DFT results

Compound & Symmetry & Case & Theory & Remark & Result & experimental value \\
\hline
hexagonal CdS (cadmium sulfide) & #186 & - & PBEsol & - & average electron effective mass 0.11 mₑ & CdS (wurtzite, P63mc): electron mass 0.21 m_e (300 K) \\
K2NiF4-type strontium orthostannate & #139 & - & r2SCAN & - & cell length a 4.063 Å; c-axis lattice parameter 12.66 Å; density 5.690 g cm⁻³; ⟨d$_{NN}$⟩ 2.150 Å; shortest bond length from Sn to its first coordination sphere 2.031 Å; longest Sn bond length in the first coordination shell 2.066 Å & a = 4.052, c = 12.58 Å (K2NiF4 type) \\
cubic SrTiO3 & Pm-3m & +1% uniaxial strain along [110] & PBEsol & - & directional harmonic mean hole mass ⟨1/m$_h$*⟩⁻¹ 1.130 mₑ; strain energy per atom 1.084 meV per atom; uniaxial normal stress (compression negative) 2.837 GPa & - \\
hexagonal AuScSi & #187 & biaxially strained by -1.5% in the (0001) plane & PET-MAD-S 1.6 (machine-learned potential) & - & strain energy per atom 6.427 meV per atom; mean in-plane stress (negative in compression) -4.043 GPa & - \\
graphite (carbon) & #194 & biaxially strained by +3% in the (0001) plane & LDA & - & strain energy per atom 55.99 meV per atom; mean in-plane stress (negative in compression) 33.98 GPa & - \\
SnGe2Si3N8 & C2 & +2% biaxial strain in the (001) plane, other dimensions held & PBEsol & doubtful & directional harmonic mean hole mass ⟨1/m$_h$*⟩⁻¹ 1.415 mₑ & - \\
cubic BaBrI & #216 & P = 4 GPa & PBEsol & - & volume per atom 37 A^3/atom & - \\
LaNbSe6 & - & sheet & PBE & doubtful & work function Φ 5.7 eV & - \\
monoclinic AsAl$_2$BN$_4$ & #8 & - & PBE+D3(BJ) & without LO-TO splitting & top zone-centre optical mode 911 cm^-1 & - \\
monoclinic Ge$_8$S$_3$Se$_5$ & #12 & P = 0.5 GPa & PET-OMat-S (machine-learned potential) & - & volume per atom 22 A^3/atom & - \\
rock-salt indium nitride & #225 & - & LDA & - & polycrystalline longitudinal sound velocity 6.230 km s⁻¹; polycrystalline transverse sound velocity 3.564 km s⁻¹; Debye temperature Θ$_D$ from the average sound velocity 509.4 K & InN (wurtzite, P63mc): Debye temperature 660 K (calorimetric, calorimetry) \\
monoclinic SnSi$_5$Ge$_6$ & #6 & under +1.8% shear between [010] and [100] & PET-OMat-S (machine-learned potential) & - & strain energy per atom 1.145 meV per atom; shear stress τ 0.879 GPa & - \\